Simulation summary

delafossite copper gallium oxide [R-3m] (+3.38% shear strain between [1-100] and [0001]) was studied in DFT (PBEsol), where its average electron effective mass equals 0.47 m0.
monoclinic K6Na6BiAs3 [Cm] was studied in r2SCAN meta-GGA, where its average electron effective mass equals 0.11 m0.
C12H12N2Se2 [P-1] was studied in GLLB-SC, where its average electron effective mass equals 2.14 m0.
orthorhombic CaGaNO [Pca21] was studied in r2SCAN meta-GGA, where its average electron effective mass equals 0.32 m0.
orthorhombic strontium stannate [Pnma] was studied in r2SCAN meta-GGA, where its average electron effective mass equals 0.36 m0.
MgGa2Se2S2 [C2] (on the lattice of MgAl2Se2S2) was studied in DFT (PBEsol), where its average electron effective mass equals 0.17 m0.
monoclinic Li2HgSiSe3Te [Cc] was studied in r2SCAN meta-GGA, where its average electron effective mass equals 0.15 m0.
Within DFT (PBEsol), SrBi2PbO6 [R3] (remark: doubtful) is found to have an average electron effective mass of 3.27 m0.
Within DFT-LDA, orthorhombic Ba3ZrTi2O9 [Pmm2] (+3% biaxial strain in the (010) plane) is found to have an average electron effective mass of 0.74 m0.
rhombohedral Cu3TaS3Te [R3m] (-2% uniaxial strain along [1-100]) was studied in SCAN+rVV10, where its average electron effective mass equals 1.08 m0.
Na2PtF6 [P-3m1] was studied in DFT (PBEsol) (remark: doubtful), where its average electron effective mass equals 1.73 m0.
rhombohedral Zn2LaBiO6 [R-3] (+3.6% shear strain between [11-20] and [1-100]) was studied in N12, where its average electron effective mass equals 0.52 m0.